- a free-standing (101) film of 8 cation layers cut from polar orthorhombic (Pca21) ZrO2, polar axis c, with 5 H2O taken up on each face per 37 Å² cell: one-shot HSE06 on r²SCAN+rVV10 orbitals and geometries (remark: not checked against measurements; includes the effect of the field from its faces' net charge; it may have no barrier to the lower form; only metastable) surface excess energy per unit area relative to the parent crystal and gaseous H2O at 0 K, averaged over both sides -0.336 J m-2, energy with respect to the bulk monoclinic (P21/c) phase and isolated H2O at 0 K -35.0 meV per cation
- substrate-free HfO2 film 4 cation layers thick, cut parallel to the (100) plane of the cubic Fm-3m crystal, clean slab: HSE06 on r²SCAN+rVV10 geometries (remark: not checked against measurements; the film left that phase as it relaxed, and what it became depends on the search) surface excess energy per unit area relative to the parent crystal, averaged over both sides 0.992 J m-2, ΔE_tot w.r.t. the bulk P21/c phase 630.3 meV per cation, unsigned vacuum potential jump ΔV_vac between opposite faces 0.00 eV
- freestanding (111)-oriented Hf0.5Zr0.5O2 thin film 5 cation layers thick, cut from the ferroelectric orthorhombic Pca2_1 phase, polar axis c, Hf and Zr in alternate planes, in-plane lattice relaxed, with areas as cut, bare: PBEsol on r²SCAN+rVV10 geometries (remark: not checked against measurements; includes the effect of the field from its faces' net charge) surface excess energy per unit area relative to the parent crystal, averaged over both sides 1.312 J m-2, ΔE_tot w.r.t. the bulk P21/c phase 426.9 meV per cation